Crystal; System; Method; Remark; Result
oxygen vacancy (V_O) in amorphous indium gallium zinc oxide with In:Ga:Zn = 2:1:3; mean over samples; HISS + transition-state theory with r2SCAN prefactors; "a learned potential made the glass; not checked against measurements"; activation energy for defect diffusion (charge +2, 100–400 °C) 1.56 eV
an O vacancy in amorphous In-Ga-Zn oxide (In:Ga:Zn = 1:4:1); 174-atom sample no. 6; HSE06 (relaxed in HSE06) + transition-state theory with r2SCAN prefactors; "a learned potential made the glass; not checked against measurements; the highest saddle's energy is only estimated"; "activation energy for defect diffusion (charge +2, 100–400 °C) 1.66 eV; log10 of the pre-exponential factor of the diffusion coefficient in cm²/s, q = +2, from 100 to 400 °C -1.4"
a-In-Ga-Zn-O (In:Ga:Zn = 5:1:6) containing an H_i defect; 162-atom sample no. 7; DD-PBE0 + transition-state theory with r2SCAN prefactors; "a learned potential made the glass; the activation energy is too high, to judge by measurements"; "activation energy for defect diffusion (charge +1, 100–400 °C) 1.10 eV; log10 of the pre-exponential factor of the diffusion coefficient in cm²/s, q = +1, from 100 to 400 °C -1.6"
H interstitial in amorphous Ga-Zn-O (Ga:Zn = 1:1); 162-atom sample no. 4; r2SCAN + transition-state theory; "a learned potential made the glass; the activation energy is too high, to judge by measurements"; "activation energy for defect diffusion (charge +1, 100–400 °C) 1.12 eV; log10 of the pre-exponential factor of the diffusion coefficient in cm²/s, q = +1, from 100 to 400 °C -1.7"
oxygen vacancy (V_O) in amorphous indium gallium zinc oxide with In:Ga:Zn = 1:2:1; 171-atom sample no. 8; HISS + transition-state theory with r2SCAN prefactors; "a learned potential made the glass; not checked against measurements; corrected for the glass's own relaxation"; "activation energy for defect diffusion (charge +2, 100–400 °C) 1.38 eV; log10 of the pre-exponential factor of the diffusion coefficient in cm²/s, q = +2, from 100 to 400 °C -1.5"
H interstitial in amorphous Ga2O3; 180-atom sample no. 1; HSE06 + transition-state theory with r2SCAN prefactors; "a learned potential made the glass; the activation energy is too high, to judge by measurements"; "activation energy for defect diffusion (charge +1, 100–400 °C) 1.45 eV; log10 of the pre-exponential factor of the diffusion coefficient in cm²/s, q = +1, from 100 to 400 °C -0.2"
hydrogen interstitial in melt-quenched amorphous InGaZnO4 (3 K/ps); mean over samples; r2SCAN + transition-state theory; "a learned potential made the glass; the activation energy is too high, to judge by measurements"; activation energy for defect diffusion (charge +1, 100–400 °C) 1.20 eV
H interstitial in amorphous In-Zn-O (In:Zn = 1:1); mean over samples; HSE06 (relaxed in HSE06) + transition-state theory with r2SCAN prefactors; "a learned potential made the glass; the activation energy is too high, to judge by measurements"; activation energy for defect diffusion (charge +1, 100–400 °C) 1.16 eV
oxygen vacancy (V_O) in amorphous gallium zinc oxide with Ga:Zn = 2:1; 168-atom sample no. 1; HSE06 (relaxed in HSE06) + transition-state theory with r2SCAN prefactors; "a learned potential made the glass; not checked against measurements"; "activation energy for defect diffusion (charge +2, 100–400 °C) 2.01 eV; log10 of the pre-exponential factor of the diffusion coefficient in cm²/s, q = +2, from 100 to 400 °C -1.3"
interstitial H in amorphous Ga-Zn oxide (Ga:Zn = 5:1); 174-atom sample no. 1; r2SCAN + transition-state theory; "a learned potential made the glass; the activation energy is too high, to judge by measurements"; "activation energy for defect diffusion (charge +1, 100–400 °C) 1.32 eV; log10 of the pre-exponential factor of the diffusion coefficient in cm²/s, q = +1, from 100 to 400 °C -1.7"
H interstitial in amorphous In-Ga-O (In:Ga = 1:5); 180-atom sample no. 3; HISS + transition-state theory with r2SCAN prefactors; "a learned potential made the glass; the activation energy is too high, to judge by measurements; the highest saddle's energy is only estimated"; "activation energy for defect diffusion (charge +1, 100–400 °C) 1.81 eV; log10 of the pre-exponential factor of the diffusion coefficient in cm²/s, q = +1, from 100 to 400 °C -0.1"
oxygen vacancy (V_O) in amorphous indium gallium zinc oxide with In:Ga:Zn = 3:1:2; 168-atom sample no. 5; HSE06 + transition-state theory with r2SCAN prefactors; "a learned potential made the glass; not checked against measurements; the highest saddle's energy is only estimated"; "activation energy for defect diffusion (charge +2, 100–400 °C) 1.01 eV; log10 of the pre-exponential factor of the diffusion coefficient in cm²/s, q = +2, from 100 to 400 °C -1.6"
a-In-Ga-Zn-O (In:Ga:Zn = 2:1:1) containing an H_i defect; 171-atom sample no. 8; HSE06 (relaxed in HSE06) + transition-state theory with r2SCAN prefactors; "a learned potential made the glass; the activation energy is too high, to judge by measurements"; "activation energy for defect diffusion (charge +1, 100–400 °C) 1.60 eV; log10 of the pre-exponential factor of the diffusion coefficient in cm²/s, q = +1, from 100 to 400 °C -1.5"
oxygen vacancy (V_O) in amorphous indium gallium zinc oxide with In:Ga:Zn = 1:1:4; 156-atom sample no. 1; HSE06 + transition-state theory with r2SCAN prefactors; "a learned potential made the glass; not checked against measurements"; "activation energy for defect diffusion (charge +2, 100–400 °C) 1.67 eV; log10 of the pre-exponential factor of the diffusion coefficient in cm²/s, q = +2, from 100 to 400 °C -1.6"
a-In-Ga-Zn-O (In:Ga:Zn = 5:1:3) containing an H_i defect; mean over samples; r2SCAN + transition-state theory; "a learned potential made the glass; the activation energy is too high, to judge by measurements"; activation energy for defect diffusion (charge +1, 100–400 °C) 1.35 eV
a-In-Ga-Zn-O (In:Ga:Zn = 4:1:1) containing an H_i defect; mean over samples; DD-PBE0 + transition-state theory with r2SCAN prefactors; "a learned potential made the glass; the activation energy is too high, to judge by measurements"; activation energy for defect diffusion (charge +1, 100–400 °C) 1.37 eV
an O vacancy in amorphous In-Ga-Zn oxide (In:Ga:Zn = 3:2:1); 174-atom sample no. 7; DD-PBE0 + transition-state theory with r2SCAN prefactors; "a learned potential made the glass; not checked against measurements"; "activation energy for defect diffusion (charge +2, 100–400 °C) 1.10 eV; log10 of the pre-exponential factor of the diffusion coefficient in cm²/s, q = +2, from 100 to 400 °C -1.9"
oxygen vacancy (V_O) in amorphous indium gallium oxide with In:Ga = 1:2; 180-atom sample no. 2; DD-PBE0 + transition-state theory with r2SCAN prefactors; "a learned potential made the glass; not checked against measurements; corrected for the glass's own relaxation"; "activation energy for defect diffusion (charge +2, 100–400 °C) 1.56 eV; log10 of the pre-exponential factor of the diffusion coefficient in cm²/s, q = +2, from 100 to 400 °C -1.4"
an O vacancy in amorphous In-Ga-Zn oxide (In:Ga:Zn = 1:3:2); mean over samples; HSE06 + transition-state theory with r2SCAN prefactors; "a learned potential made the glass; not checked against measurements"; activation energy for defect diffusion (charge +2, 100–400 °C) 1.57 eV
a-In-Ga-Zn-O (In:Ga:Zn = 2:3:1) containing an H_i defect; 174-atom sample no. 2; HISS + transition-state theory with r2SCAN prefactors; "a learned potential made the glass; the activation energy is too high, to judge by measurements"; "activation energy for defect diffusion (charge +1, 100–400 °C) 1.42 eV; log10 of the pre-exponential factor of the diffusion coefficient in cm²/s, q = +1, from 100 to 400 °C -1.8"
oxygen vacancy (V_O) in amorphous indium gallium zinc oxide with In:Ga:Zn = 10:1:1; 177-atom sample no. 1; r2SCAN + transition-state theory; "a learned potential made the glass; not checked against measurements"; "activation energy for defect diffusion (charge +2, 100–400 °C) 1.12 eV; log10 of the pre-exponential factor of the diffusion coefficient in cm²/s, q = +2, from 100 to 400 °C -1.9"
O vacancy in a-In2O3; 180-atom sample no. 2; HSE06 + transition-state theory with r2SCAN prefactors; "a learned potential made the glass; not checked against measurements; corrected for the glass's own relaxation"; "activation energy for defect diffusion (charge +2, 100–400 °C) 0.94 eV; log10 of the pre-exponential factor of the diffusion coefficient in cm²/s, q = +2, from 100 to 400 °C -1.7"
interstitial H in amorphous In-Zn oxide (In:Zn = 1:3); mean over samples; HSE06 (relaxed in HSE06) + transition-state theory with r2SCAN prefactors; "a learned potential made the glass; the activation energy is too high, to judge by measurements"; activation energy for defect diffusion (charge +1, 100–400 °C) 1.33 eV
an O vacancy in amorphous In-Zn oxide (In:Zn = 5:1); 174-atom sample no. 1; HSE06 (relaxed in HSE06) + transition-state theory with r2SCAN prefactors; "a learned potential made the glass; not checked against measurements"; "activation energy for defect diffusion (charge +2, 100–400 °C) 1.19 eV; log10 of the pre-exponential factor of the diffusion coefficient in cm²/s, q = +2, from 100 to 400 °C -2.0"